With rVV10, we obtain for lithium rhenium bromide (Li₂ReBr₆) (#162) (remark: not the ground state) a stiffness matrix element C44 of 3.98 GPa, a maximum spin magnetic moment on a single atom of 2.116 μ_B and a polycrystalline Poisson's ratio ν (Hill average) of 0.290.

Calculations on potassium mercury tin telluride (K₂HgSnTe₄) (#121) with GGA-PBEsol yield a stiffness matrix element C44 of 6.96 GPa, a polycrystalline Poisson's ratio ν (Hill average) of 0.282, a polycrystalline longitudinal sound velocity of 2.358 km/s, a S-wave velocity of the polycrystalline material of 1.299 km/s and an elastic Debye temperature θ_D of 134.2 K.

Calculations on Rb₂CdCl₂Br₂ (#139) with PET-OMAD-S (machine-learned potential) yield a stiffness matrix element C44 of 3.79 GPa, a polycrystalline Poisson's ratio ν (Hill average) of 0.330, a polycrystalline longitudinal sound velocity of 2.776 km/s, a S-wave velocity of the polycrystalline material of 1.399 km/s and an elastic Debye temperature θ_D of 146.3 K.

With MACE-MPA-0 (machine-learned potential), we obtain for CaPdSeO₆ (#149) a stiffness matrix element C44 of 36.14 GPa, a polycrystalline Poisson's ratio ν (Hill average) of 0.289, a polycrystalline longitudinal sound velocity of 5.982 km/s, a S-wave velocity of the polycrystalline material of 3.260 km/s and an elastic Debye temperature θ_D of 464.1 K.

With GGA-PBEsol, we obtain for beryllium zinc tin arsenide (BeZnSn₂As₄) (#121) a stiffness matrix element C44 of 47.96 GPa, a polycrystalline Poisson's ratio ν (Hill average) of 0.262, a polycrystalline longitudinal sound velocity of 4.583 km/s, a S-wave velocity of the polycrystalline material of 2.602 km/s and an elastic Debye temperature θ_D of 300.8 K.

Calculations on calcium lanthanum telluride (CaLa₄Te₅) (#139) with PET-MAD-S 1.6 (machine-learned potential) yield a stiffness matrix element C44 of 9.66 GPa, a polycrystalline Poisson's ratio ν (Hill average) of 0.319, a polycrystalline longitudinal sound velocity of 3.669 km/s, a S-wave velocity of the polycrystalline material of 1.893 km/s and an elastic Debye temperature θ_D of 195.8 K.

With r²SCAN, we obtain for MnFeAl (P4/nmm) (remark: doubtful) a stiffness matrix element C44 of 119.9 GPa, a polycrystalline Poisson's ratio ν (Hill average) of 0.275, a polycrystalline longitudinal sound velocity of 5.915 km/s, a S-wave velocity of the polycrystalline material of 3.294 km/s and an elastic Debye temperature θ_D of 461.1 K.

With MACE-MPA-0+D3(BJ) (machine-learned potential), we obtain for ScCuOS (#129) a stiffness matrix element C44 of 40.26 GPa, a polycrystalline Poisson's ratio ν (Hill average) of 0.322, a polycrystalline longitudinal sound velocity of 6.144 km/s, a S-wave velocity of the polycrystalline material of 3.150 km/s and an elastic Debye temperature θ_D of 449.7 K.

With PET-OMat-S (machine-learned potential), we obtain for Y4PdZn2Al (R-3m) a stiffness matrix element C44 of 26.72 GPa, a polycrystalline Poisson's ratio ν (Hill average) of 0.312, a polycrystalline longitudinal sound velocity of 4.311 km/s, a S-wave velocity of the polycrystalline material of 2.255 km/s and an elastic Debye temperature θ_D of 265.1 K.

With MACE-MPA-0 (machine-learned potential), we obtain for the Fe-Co-Ni compound FeCo₄Ni₂ (#160) a stiffness matrix element C44 of 61.67 GPa, a polycrystalline Poisson's ratio ν (Hill average) of 0.315, a polycrystalline longitudinal sound velocity of 5.651 km/s, a S-wave velocity of the polycrystalline material of 2.939 km/s and an elastic Debye temperature θ_D of 438.6 K.

Calculations on tantalum titanium carbide (Ta₅Ti₃C₈) (#160) with MACE-MPA-0 (machine-learned potential) yield a stiffness matrix element C44 of 237.7 GPa and a polycrystalline Poisson's ratio ν (Hill average) of 0.232.

Calculations on In₅N₂P₂Sb (#119) with GGA-PBEsol yield a stiffness matrix element C44 of 27.40 GPa, a polycrystalline Poisson's ratio ν (Hill average) of 0.347, a polycrystalline longitudinal sound velocity of 4.351 km/s, a S-wave velocity of the polycrystalline material of 2.108 km/s and an elastic Debye temperature θ_D of 249.9 K.

Calculations on actinium zinc vanadium nitride (AcZn₂VN₄) (#121) with SevenNet-0 (machine-learned potential) yield a stiffness matrix element C44 of 43.59 GPa, a polycrystalline Poisson's ratio ν (Hill average) of 0.357, a polycrystalline longitudinal sound velocity of 4.870 km/s, a S-wave velocity of the polycrystalline material of 2.297 km/s and an elastic Debye temperature θ_D of 324.8 K.

Calculations on the Co-Cu-Al compound CoCu₅Al (#107) with SevenNet-0 (machine-learned potential) yield a stiffness matrix element C44 of 61.79 GPa, a polycrystalline Poisson's ratio ν (Hill average) of 0.370, a polycrystalline longitudinal sound velocity of 5.173 km/s, a S-wave velocity of the polycrystalline material of 2.349 km/s and an elastic Debye temperature θ_D of 344.3 K.

Calculations on the Mg-Ga compound Mg₈Ga (#139) with MACE-MPA-0 (machine-learned potential) yield a stiffness matrix element C44 of 21.56 GPa, a polycrystalline Poisson's ratio ν (Hill average) of 0.319, a polycrystalline longitudinal sound velocity of 5.060 km/s, a S-wave velocity of the polycrystalline material of 2.610 km/s and an elastic Debye temperature θ_D of 310.6 K.

With PET-MAD-S 1.6 (machine-learned potential), we obtain for Nb2RuAl3 (P63/mmc) a stiffness matrix element C44 of 108.7 GPa, a Γ-point frequency of the computational cell's topmost phonon branch of 532.5 1/cm, a polycrystalline Poisson's ratio ν (Hill average) of 0.281, a polycrystalline longitudinal sound velocity of 6.602 km/s, a S-wave velocity of the polycrystalline material of 3.641 km/s and an elastic Debye temperature θ_D of 485.8 K.

Calculations on Sc2In2S (R-3m) with PET-MAD-S 1.6 (machine-learned potential) yield a stiffness matrix element C44 of 13.79 GPa, a polycrystalline Poisson's ratio ν (Hill average) of 0.330, a polycrystalline longitudinal sound velocity of 4.315 km/s, a S-wave velocity of the polycrystalline material of 2.173 km/s and an elastic Debye temperature θ_D of 257.6 K.

With GGA-PBEsol, we obtain for the Zr-Ir-Ni-Al compound ZrIrNiAl (#216) a stiffness matrix element C44 of 68.11 GPa, a polycrystalline Poisson's ratio ν (Hill average) of 0.402, a polycrystalline longitudinal sound velocity of 4.923 km/s, a S-wave velocity of the polycrystalline material of 1.994 km/s and an elastic Debye temperature θ_D of 273.1 K.

Calculations on Ca2LaGa6 (P6/mmm) with PET-MAD-S 1.6 (machine-learned potential) yield a stiffness matrix element C44 of 28.16 GPa, a polycrystalline Poisson's ratio ν (Hill average) of 0.251, a polycrystalline longitudinal sound velocity of 4.421 km/s, a S-wave velocity of the polycrystalline material of 2.551 km/s and an elastic Debye temperature θ_D of 296.2 K.

Calculations on yttrium titanium indium nitride (Y₂TiInN) (#123) with SevenNet-0 (machine-learned potential) yield a stiffness matrix element C44 of 35.01 GPa and a polycrystalline Poisson's ratio ν (Hill average) of 0.318.

Calculations on the Ni-Cu-In compound Ni₂CuIn (#139) with SevenNet-0 (machine-learned potential) yield a stiffness matrix element C44 of 56.77 GPa, a polycrystalline Poisson's ratio ν (Hill average) of 0.396, a polycrystalline longitudinal sound velocity of 4.656 km/s, a S-wave velocity of the polycrystalline material of 1.932 km/s and an elastic Debye temperature θ_D of 275.1 K.

Calculations on the Ti-Co-Pd compound Ti₄Co₃Pd (#166) with MACE-MPA-0 (machine-learned potential) yield a stiffness matrix element C44 of 13.26 GPa, a polycrystalline Poisson's ratio ν (Hill average) of 0.444, a polycrystalline longitudinal sound velocity of 5.017 km/s, a S-wave velocity of the polycrystalline material of 1.592 km/s and an elastic Debye temperature θ_D of 224.1 K.

Calculations on the Ta-W-Cu compound Ta₅W₄Cu (#123) with EAM (force field) yield a stiffness matrix element C44 of 106.4 GPa, a polycrystalline Poisson's ratio ν (Hill average) of 0.309, a polycrystalline longitudinal sound velocity of 4.350 km/s, a S-wave velocity of the polycrystalline material of 2.284 km/s and an elastic Debye temperature θ_D of 299.1 K.

With PET-OMAD-S (machine-learned potential), we obtain for the La-Y-Sc-In compound LaY₂ScIn₄ (#166) a stiffness matrix element C44 of 14.60 GPa, a polycrystalline Poisson's ratio ν (Hill average) of 0.396, a polycrystalline longitudinal sound velocity of 3.383 km/s, a S-wave velocity of the polycrystalline material of 1.403 km/s and an elastic Debye temperature θ_D of 160.4 K.

With PET-MAD-S 1.6 (machine-learned potential), we obtain for Ti₇VCN₇ (#160) a stiffness matrix element C44 of 189.4 GPa and a polycrystalline Poisson's ratio ν (Hill average) of 0.248.

With MACE-MPA-0 (machine-learned potential), we obtain for hafnium tantalum carbide (HfTa₃C₂) (#164) a stiffness matrix element C44 of 58.26 GPa and a polycrystalline Poisson's ratio ν (Hill average) of 0.317.

Calculations on BaAu2Sn (R-3m) with MACE-MPA-0 (machine-learned potential) yield a stiffness matrix element C44 of 15.98 GPa, a polycrystalline Poisson's ratio ν (Hill average) of 0.312, a polycrystalline longitudinal sound velocity of 2.564 km/s, a S-wave velocity of the polycrystalline material of 1.339 km/s and an elastic Debye temperature θ_D of 145.2 K.

Calculations on TiPd3Zn2 (P4/mmm) with PET-OMat-S (machine-learned potential) yield a stiffness matrix element C44 of 74.58 GPa, a polycrystalline Poisson's ratio ν (Hill average) of 0.349, a polycrystalline longitudinal sound velocity of 4.686 km/s, a S-wave velocity of the polycrystalline material of 2.255 km/s and an elastic Debye temperature θ_D of 306.9 K.

Calculations on the Pd-Ag compound Pd₂Ag₇ (#162) with GGA-PBEsol yield a stiffness matrix element C44 of 33.82 GPa, a polycrystalline Poisson's ratio ν (Hill average) of 0.366, a polycrystalline longitudinal sound velocity of 4.129 km/s, a S-wave velocity of the polycrystalline material of 1.899 km/s and an elastic Debye temperature θ_D of 252.3 K.

Calculations on the Au-In compound Au₂In₃ (#194) with PET-OMAD-S (machine-learned potential) yield a stiffness matrix element C44 of 22.06 GPa, a polycrystalline Poisson's ratio ν (Hill average) of 0.406, a polycrystalline longitudinal sound velocity of 2.907 km/s, a S-wave velocity of the polycrystalline material of 1.157 km/s and an elastic Debye temperature θ_D of 137.5 K.

With MACE-MPA-0 (machine-learned potential), we obtain for yttrium nickel phosphide (YNiP₂) (#119) a stiffness matrix element C44 of 76.34 GPa, a polycrystalline Poisson's ratio ν (Hill average) of 0.251, a polycrystalline longitudinal sound velocity of 6.349 km/s, a S-wave velocity of the polycrystalline material of 3.661 km/s and an elastic Debye temperature θ_D of 471.4 K.

With SevenNet-l3i5 (machine-learned potential), we obtain for the Ag-Ga compound Ag₈Ga (#139) a stiffness matrix element C44 of 19.80 GPa, a polycrystalline Poisson's ratio ν (Hill average) of 0.413, a polycrystalline longitudinal sound velocity of 3.329 km/s, a S-wave velocity of the polycrystalline material of 1.281 km/s and an elastic Debye temperature θ_D of 165.5 K.